{"formula": "rubidium mercury germanide Rb2HgGe", "sg": "Cmcm", "xc": "G₀W₀@r2SCAN", "electrons' onset of fast impact ionisation by G0W0 [eV]": 2.5, "computed band gap by G0W0, as the ionisation rates use it [eV]": 0.68, "holes' onset of fast impact ionisation by G0W0 [eV]": 1.5, "lifetime of electrons 15 eV above the conduction bottom by G0W0 [fs]": 0.37}
{"formula": "NaHf(CN2)N", "sg": "Cmme", "xc": "G₀W₀@r2SCAN", "electrons' onset of fast impact ionisation by G0W0 [eV]": 6.9, "computed band gap by G0W0, as the ionisation rates use it [eV]": 2.95, "holes' onset of fast impact ionisation by G0W0 [eV]": 12.5, "lifetime of electrons 15 eV above the conduction bottom by G0W0 [fs]": 0.78}
{"formula": "InZnCdOF5", "sg": "P21/c", "xc": "G₀W₀@r2SCAN", "electrons' onset of fast impact ionisation by G0W0 [eV]": 13.9, "computed band gap by G0W0, as the ionisation rates use it [eV]": 4.28, "holes' onset of fast impact ionisation by G0W0 [eV]": 12.2, "lifetime of electrons 15 eV above the conduction bottom by G0W0 [fs]": 6.11}
{"formula": "Cs2MgTiSi2", "sg": "P-4m2", "xc": "G₀W₀@r2SCAN", "electrons' onset of fast impact ionisation by G0W0 [eV]": 2.2, "computed band gap by G0W0, as the ionisation rates use it [eV]": 0.64, "holes' onset of fast impact ionisation by G0W0 [eV]": 1.7, "lifetime of electrons 15 eV above the conduction bottom by G0W0 [fs]": 0.46}
{"formula": "Na2CdGeO4", "sg": "Pmn21", "xc": "G₀W₀@r2SCAN", "electrons' onset of fast impact ionisation by G0W0 [eV]": 11.3, "computed band gap by G0W0, as the ionisation rates use it [eV]": 4.62, "holes' onset of fast impact ionisation by G0W0 [eV]": 17.1, "lifetime of electrons 15 eV above the conduction bottom by G0W0 [fs]": 2.45}
{"formula": "Cd2HfCN4", "sg": "P-3m1", "xc": "G₀W₀@r2SCAN", "electrons' onset of fast impact ionisation by G0W0 [eV]": 6, "computed band gap by G0W0, as the ionisation rates use it [eV]": 1.36, "holes' onset of fast impact ionisation by G0W0 [eV]": 7.1, "lifetime of electrons 15 eV above the conduction bottom by G0W0 [fs]": 0.80}